formula, symmetry, theory, result
C4H9Br3FMnN, P21, r²SCAN+rVV10, Mn NQCC (absolute value) 6.94 MHz; highest ν_NQR(Mn) 1.93 MHz; Vzz at the F nucleus 28.2 ×10²¹ V/m²; F-site field-gradient asymmetry parameter 0.00
Zr3Ir2PdAl3, P-62m, r2SCAN, Pd NQCC (absolute value) 126 MHz; highest ν_NQR(Pd) 37.7 MHz; Vzz at the Al nucleus 1.15 ×10²¹ V/m²; Al-site field-gradient asymmetry parameter 0.48; Al NQCC (absolute value) 4.07 MHz; highest ν_NQR(Al) 1.17 MHz
Ba3Pt4Zn4, I-43m, r2SCAN, Zn NQCC (absolute value) 5.16 MHz; highest ν_NQR(Zn) 1.55 MHz
CaPb3I2Br6, C2/m, r²SCAN+rVV10, I NQCC (absolute value) 417 MHz; highest ν_NQR(I) 113 MHz
MgO, P42/mnm, r2SCAN, O NQCC (absolute value) 0.421 MHz; highest ν_NQR(O) 0.118 MHz
AgMgAlCl6, P-31c, r2SCAN, Cl NQCC (absolute value) 20.3 MHz; highest ν_NQR(Cl) 11.4 MHz
Sr2BiIn3O8, R3m, r2SCAN, In NQCC (absolute value) 125 MHz; highest ν_NQR(In) 20.0 MHz
C11H13NO, P21, r²SCAN+rVV10, N NQCC (absolute value) 4.03 MHz; highest ν_NQR(N) 3.19 MHz
La2Pd2GeP, P-6m2, r2SCAN, Ge NQCC (absolute value) 14.7 MHz; highest ν_NQR(Ge) 2.44 MHz; Vzz at the P nucleus -4.48 ×10²¹ V/m²; P-site field-gradient asymmetry parameter 0.00
ZnIn2Sn, P4/mmm, r2SCAN, In NQCC (absolute value) 126 MHz; highest ν_NQR(In) 21.0 MHz; Vzz at the Sn nucleus 5.13 ×10²¹ V/m²; Sn-site field-gradient asymmetry parameter 0.00
NaAg2CrBr6, R3, r²SCAN+U+rVV10, Cr NQCC (absolute value) 0.177 MHz; highest ν_NQR(Cr) 0.088 MHz
K2MnV2O7, P-421m, r²SCAN+U, Mn NQCC (absolute value) 38.1 MHz; highest ν_NQR(Mn) 11.4 MHz; Vzz at the V nucleus 3.55 ×10²¹ V/m²; V-site field-gradient asymmetry parameter 0.73; V NQCC (absolute value) 4.46 MHz; highest ν_NQR(V) 0.903 MHz
NaBaP, P-62m, r²SCAN+rVV10, Ba NQCC (absolute value) 67.9 MHz; highest ν_NQR(Ba) 34.0 MHz
SrMg2Sn2O7, I4/mmm, r2SCAN, Mg NQCC (absolute value) 6.14 MHz; highest ν_NQR(Mg) 1.84 MHz; Vzz at the Sn nucleus -3.86 ×10²¹ V/m²; Sn-site field-gradient asymmetry parameter 0.00
Sc4GeAsS2, P2/m, r2SCAN, As NQCC (absolute value) 4.11 MHz; highest ν_NQR(As) 2.05 MHz
KNaPb2As2, P3m1, r²SCAN+rVV10, Na NQCC (absolute value) 0.501 MHz; highest ν_NQR(Na) 0.251 MHz